Formula; Symmetry; System; Theory; Remark; Result
amorphous InGaZnO₄ slab bearing 6.9 OH per square nanometer of surface; -; "band of the rock of CH3 bonded to C (mixed with the rock of CH2 bonded to C and O; the highest in wavenumber of 3 such; 3 modes per cell) at the reacting site after the step O-H* + Si(OEt)4 → O-Si(OEt)3* + EtOH, 1.2 nm² supercell"; r2SCAN+rVV10; "such values missed their lab check in r2SCAN+rVV10; one small patch, and a learned potential made the glass; the product may have lower forms"; harmonic wavenumber (intensity-weighted mean) 1183 cm-1
HfZrO4; Pc; N on O's site next to W on Hf's site, polar orthorhombic phase, Hf and Zr in alternate (001) planes, charge -1, spin 1, on the O site with 2 Hf and 2 Zr at a mean 2.19 Å, about C1 symmetry, nucleus: Zr with 6 O at 2.11 to 2.33 Å and 1 N at 2.18 Å, 3.35 Å from the atom with the most spin; DD-PBE0 on HSE06 geometries; "hardly checked against measurements for such a metal; the isotropic part lacks core polarization"; axial ⁹¹Zr hyperfine coupling b (A∥ = a + 2b) -0.70 MHz
4H-SiC; -; Wᵢ defect, polytype 4H, total charge Q = +4; r2SCAN meta-GGA; such values missed their lab check; "initial-state C 1s binding-energy shift from the perfect crystal (one atom 1.9 Å from the defect's centre) 3.40 eV; initial-state C 1s binding-energy shift from the perfect crystal (mean over 2 atoms 2.2 Å from the defect's centre) 2.88 eV; initial-state C 1s binding-energy shift from the perfect crystal (mean over 2 atoms 2.3 Å from the defect's centre) 2.80 eV; initial-state C 1s binding-energy shift from the perfect crystal (one atom 2.7 Å from the defect's centre) 2.24 eV; initial-state C 1s binding-energy shift from the perfect crystal (one atom 3.5 Å from the defect's centre) 1.54 eV; initial-state C 1s binding-energy shift from the perfect crystal (one atom 3.6 Å from the defect's centre) 1.54 eV"
Ga₂O₃ in the amorphous state; -; 72 Ga atoms, quenched sample no. 6, free of defects; LAK on r2SCAN geometries; "such values missed their lab check; a learned potential made the glass"; "mean size of the quadrupole coupling C_Q of ⁷¹Ga (over all) 17.0 MHz; mean size of the quadrupole coupling C_Q of ⁷¹Ga (over the 37 bonded to 4 O) 16.9 MHz; mean size of the quadrupole coupling C_Q of ⁷¹Ga (over the 31 bonded to 5 O) 17.6 MHz; mean size of the quadrupole coupling C_Q of ⁷¹Ga (over the 4 bonded to 6 O) 13.0 MHz"
β-Si₃N₄ (0001) facet functionalized with NH₂ at 6.0/nm² and NH at 6.0/nm²; -; "N atom (in a molecule with no bond to the surface; bonded to 2 C and Ta; one of 3 alike) of intact adsorbed Ta(NtBu)(NEt2)3, coverage 0.67 × 10¹⁴ cm⁻²"; r2SCAN ΔSCF on r2SCAN+rVV10 geometries; not checked against measurements; "core-level N 1s binding-energy shift (relative to N bonded to 2 C and Ta in gaseous Ta(NtBu)(NEt2)3) -0.77 eV; initial-state part of the N 1s shift (relative to N bonded to 2 C and Ta in gaseous Ta(NtBu)(NEt2)3) -0.01 eV; final-state (screening) part of the N 1s shift (relative to N bonded to 2 C and Ta in gaseous Ta(NtBu)(NEt2)3) -0.76 eV"
4-atom Bi cluster supported on H-covered Ru(0001) (one full layer of H, all in fcc hollows); -; lowest-energy 2D structure, lying flat; r2SCAN+rVV10; -; "shortest Bi-Bi distance within the cluster 3.24 Å; shortest distance to a surface Ru atom 2.70 Å; net Bader charge on the cluster 1.13 e; net Hirshfeld spin moment on the cluster 0.0 μB; adhesion energy against the free cluster frozen in this shape (positive if bound) 6.41 eV"
amorphous In-Zn oxide (In:Zn = 2:1); -; O atom (bonded to 4 In and 1 Zn at 2.08 to 2.43 Å), defect-free, quenched sample 4; r2SCAN with semicore states; "such values missed their lab check; a learned potential made the glass; the sign means little, as η is near 1"; quadrupole coupling C_Q of ¹⁷O 1.84 MHz
α-cristobalite SiO2(101) with 4.9 single silanols per nm²; -; etch step (*O)SiF(CH3)2 + HF(g) → *OH + SiF2(CH3)2(g) (HF breaking the last Si-O back bond), 1.63 nm² cell; r2SCAN+rVV10; -; length of the new O-H bond in the product 0.97 Å
amorphous indium gallium zinc oxide with an atomic ratio of In:Ga:Zn = 3:1:1; -; "O atom (bonded to 2 In and 1 Zn; 2.82 Å from the defect) at an O vacancy (charge +2; the missing O was bonded to 3 In; nearest metals In at 2.2 Å, In at 2.5 Å, In at 3.1 Å, Ga at 3.5 Å and In at 3.5 Å)"; LAK on r2SCAN geometries; "such values missed their lab check; a learned potential made the glass"; quadrupole coupling C_Q of ¹⁷O -5.38 MHz
zincblende GaAs; F4̄3m, No. 216; (Sn(Ga) + V(As)) complex, total spin moment of 1 μB in the +1 charge state and 0 μB in the 0 charge state, with a metastable structure in the +1 charge state; DD-r2SCAN; "one charge is never the lowest (negative U); such values missed their lab check"; "vertical emission energy if radiative (electron capture at charge +1) 0.22 eV; vertical photoionization energy (electron release from charge 0) 1.28 eV; vertical emission energy if radiative (hole capture at charge 0) 0.07 eV; vertical photoionization energy (hole release from charge +1) 1.13 eV"
amorphous indium gallium zinc oxide with an atomic ratio of In:Ga:Zn = 5:1:3; -; "Zn atom (bonded to 4 O; 2.78 Å from the defect) at an O vacancy (charge +2; the missing O was bonded to 2 In and 2 Zn; nearest metals In at 2.1 Å, Zn at 2.4 Å, In at 2.6 Å, Zn at 2.8 Å and Zn at 2.8 Å)"; r2SCAN meta-GGA; "such values missed their lab check; a learned potential made the glass; includes a lasting rearrangement of the glass"; "quadrupole coupling C_Q of ⁶⁷Zn 28.5 MHz; field-gradient asymmetry η 0.77"
gas-phase reaction Ru(dmpd)2 + Si(OH)(NH2)3 → Ru(OSi(NH2)3)(dmpd) + Hdmpd; -; "second reactant: a molecular model of a silanol on nitride; surface modeled: silicon nitride; Hdmpd: 2,4-dimethyl-1,3-pentadiene, dmpd: 2,4-dimethylpentadienyl"; ωB97M-V//ωB97X-D3(BJ); "not checked against measurements; the new group bends back onto the metal, which a surface may not allow"; "reaction enthalpy at 298 K 85.1 kJ/mol; Gibbs energy of reaction at 100 °C and 1 bar 68.2 kJ/mol; Gibbs energy of reaction at 200 °C and 1 bar 65.2 kJ/mol; Gibbs energy of reaction at 300 °C and 1 bar 62.5 kJ/mol; Gibbs energy of reaction at 400 °C and 1 bar 60.2 kJ/mol"
pseudomorphic Al0.25Ga0.75N on GaN(0001); -; "Ga atom (bonded to 3 N at 1.91 to 1.93 Å and 1 O at 2.03 Å; bonded to the added O; 1.0 Å into the GaN from the interface at the Ga face (0001) of GaN) at an N vacancy with added O (charge +1; 1.6 Å into the GaN from the interface at the Ga face (0001) of GaN) in a stack"; HSE06 hybrid DFT; "one small model of the interface; the alloy is an ordered stand-in"; intrinsic-atomic-orbital (IAO) charge of Ga (ground state) 0.90 e
cubic SrTiO3 (Pm-3m) with Si on 12.5% of the Ti sites (2.1×10²¹ cm⁻³); -; periodic array of neutral dopants, at the undoped r2SCAN lattice, no spin-orbit coupling; r2SCAN meta-GGA; not checked against measurements; "shift of the valence band edge on doping (aligned at the host's cores) 0.118 eV; spectral weight kept by the valence band edge 98 %; share of the valence band edge on Si 0.0 %; shift of the conduction band edge on doping (aligned at the host's cores) 0.051 eV; spectral weight kept by the conduction band edge 76 %; share of the conduction band edge on Si 0.0 %"
one additional H atom incorporated in an amorphous Ti₄₇N₃₃O₂₀ matrix; -; in one cell, at the highest saddle of the easiest endless path, with nearby atoms Ti 1.74, N 2.31, O 2.32 Å away, without zero-point energy; r2SCAN meta-GGA; "not checked against measurements; for H in metallic glasses such barriers are mostly above the measured ones; a learned potential made the glass"; "activation energy of permeation (per atom, from H2 gas) 1.01 eV; activation energy of diffusion 1.67 eV"
tin-doped Hf₀.₅Zr₀.₅O₂ in the polar Pca2_1 phase, Sn on 6.25% of cation sites; -; polar-phase (001) in-plane lattice, ε_∥ = +2%, this phase in its lowest-energy epitaxial orientation, single quasirandom Hf₁₅Zr₁₅Sn₂O₆₄ supercell; DFT-LDA; not checked against measurements; energy relative to the polar Pca21 film -11.7 meV per formula unit